- orthorhombic AlGaNP in Pmm2, no. 25, neutral missing P atom ($\mathrm{V_{P}}$), 32-atom cell, chemical potentials of the pure elements: PET-MAD-S 1.6 (machine-learned potential) defect formation energy 1.35 eV
- monoclinic ordered Ge$_{0.5}$Si$_2$Sn$_{0.5}$C$_2$ in Cm, no. 8, neutral missing C atom ($\mathrm{V_{C}}$) (site 1 of 4), 30-atom cell, chemical potentials of the pure elements: SevenNet-l3i5 (machine-learned potential) defect formation energy 0.35 eV
- SiO2 in P1, neutral F interstitial, 24-atom cell, O-rich: PBE (remark: doubtful: it includes the strain energy of another functional's geometry) defect formation energy -0.20 eV
- rhombohedral ordered In$_{0.5}$Ga$_{0.5}$N in R3m, no. 160, neutral missing In atom ($\mathrm{V_{In}}$), 28-atom cell, chemical potentials of the pure elements: r²SCAN+D4 defect formation energy 6.20 eV
- hexagonal TaWSe$_4$ in P$\bar{6}$m2, no. 187, neutral missing Se atom ($\mathrm{V_{Se}}$) (next to 3 W), 24-atom cell, chemical potentials of the pure elements: LDA (remark: doubtful: it includes the strain energy of another functional's geometry) defect formation energy 4.00 eV
- tetragonal germanium disulfide in I$\bar{4}$2d, no. 122, neutral missing S atom ($\mathrm{V_{S}}$), Ge-rich limit, 24-atom supercell: r2SCAN (remark: doubtful: it includes the strain energy of another functional's geometry) defect formation energy 1.14 eV
- tetragonal lithium calcium silicate in I$\bar{4}$2m, no. 121, neutral missing Ca atom ($\mathrm{V_{Ca}}$), 32-atom cell, chemical potentials of the pure elements: PBEsol defect formation energy 9.32 eV
- orthorhombic ordered Ge$_{0.25}$Si$_{0.75}$ in Pmm2, no. 25, neutral Si self-interstitial ($\mathrm{Si_{i}}$), biaxial ε$_∥$ = +1% in (100) ({110} in cubic indices), 32 atoms/cell, Si-rich chemical potentials: rev-vdW-DF2 (remark: doubtful: it includes the strain energy of another functional's geometry) defect formation energy 3.86 eV
- rhombohedral Al$_4$AgNi$_2$Ru in R$\bar{3}$m, no. 166, neutral missing Ni atom ($\mathrm{V_{Ni}}$), 32-atom cell, chemical potentials of the pure elements: rSCAN (remark: doubtful: it includes the strain energy of another functional's geometry) defect formation energy 1.30 eV
- orthorhombic ordered Sc$_{0.75}$Al$_{0.25}$N in Pmmm, no. 47, neutral missing Sc atom ($\mathrm{V_{Sc}}$) (site 1 of 2), biaxial ε$_∥$ = +0.75% in (100) ({110} in cubic indices), 32 atoms/cell, μ$_i$ from the pure elements: PBEsol defect formation energy 9.50 eV
- cubic Zr$_4$C$_3$N in Pm$\bar{3}$m, no. 221, neutral missing Zr atom ($\mathrm{V_{Zr}}$) (next to 4 C and 2 N), 32-atom cell, chemical potentials of the pure elements: r²SCAN+rVV10 (remark: doubtful: it includes the strain energy of another functional's geometry) defect formation energy 7.29 eV
- hexagonal MoSeTe in P6$_3$mc, no. 186, neutral missing Te atom ($\mathrm{V_{Te}}$), 24-atom cell, chemical potentials of the pure elements: rev-vdW-DF2 defect formation energy 2.51 eV
- monoclinic VTi$_2$HfO$_8$ in P2/m, no. 10, neutral missing O atom ($\mathrm{Va_{O}}$) (next to 2 Ti and 1 V), 24-atom cell, chemical potentials of the pure elements: PBEsol defect formation energy 4.65 eV
- triclinic ordered Ga$_{0.5}$Al$_{0.5}$As in P1, no. 1, neutral As-on-Ga antisite defect ($\mathrm{As_{Ga}}$) (site 3 of 3), 24-atom cell, chemical potentials of the pure elements: revPBE (remark: doubtful: it includes the strain energy of another functional's geometry) defect formation energy 2.31 eV
- hcp Ru in P63/mmc, neutral Ru interstitial, 36-atom cell, from the pure elements: PET-OMAD-S (machine-learned potential) defect formation energy 11.30 eV
- zinc-blende InAs in F-43m, neutral As vacancy, 32-atom cell, In-rich: MACE-MPA-0 (machine-learned potential) defect formation energy 1.29 eV